DFT results

Q: What does GGA-PBE give for HfSnO4 (Cmmm, No. 65)?
A: The calculated band-gap energy is 2.2 eV.

Q: What does mBJ give for SnGeSi2O8 (Pm)?
A: The calculated band-gap energy is 3.9 eV.

Q: What does HSE06@PBE give for a sheet of Janus SnSSe (P3m1) (4 layers) (remark: doubtful)?
A: The ionization potential (IP) is 5.9 eV.

Task: estimate the LDA result for GaAlNP (P222_1, No. 17).
Answer: highest Gamma-point phonon wavenumber of the calculated cell 558.0 1/cm

Q: What does GGA-PBEsol give for Si2SnGe (P31m, No. 157)?
A: The a is 7.030 Å, the lattice parameter c is 6.699 Å, the D_calc is 4.301 g/cm³, the average nearest-neighbor distance is 2.429 Å and the average distance from Ge to its 4 nearest neighbors is 2.464 Å.

Q: What does r²SCAN give for Al incorporated on the Sn sublattice in stannite-type CZTS (1/4 substitution)?
A: The a is 5.359 Å, the lattice parameter c is 10.84 Å, the average of the 4 shortest interatomic distances from the doping site is 2.276 Å and the change in average atomic volume is -1.805 %.

When BN (cubic, F-43m) is measured, the electron affinity is -0.3 eV.
Q: What does HSEsol give for the (10-10) face of w-boron nitride (8.8 Å slab)?
A: The CBM depth below vacuum is 2.1 eV.

Q: What does PET-OMat-S (machine-learned potential) give for B2AlN3 (I-4m2)?
A: The E_form is -1.0 eV atom⁻¹.

Task: estimate the HSE06@PBE result for an isolated sheet of ZrSn2S6 (C2/m, No. 12) (1-layer slab).
Answer: calculated band-gap energy 1.9 eV

Q: What does GGA-PBEsol give for the (110) face of RuCoNiAl (F-43m, No. 216) (4.1 Å slab)?
A: The DOS near E_F (about ±0.2 eV) is 1.276 states/eV per atom, the spin polarization ratio near the Fermi energy is -35.34 % and the maximum local spin moment is 1.641 μ_B.

Task: estimate the PBEsol+U result for the (100) face of CrSnO4 (Cmmm, No. 65) (9.8 Å slab).
Answer: net magnetic moment μ 0.3 μB per atom

Q: What does GGA-PBE give for HfTiN (Pmn2_1, No. 31)?
A: The a is 3.150 Å, the cell length b is 5.199 Å and the lattice parameter c is 5.122 Å.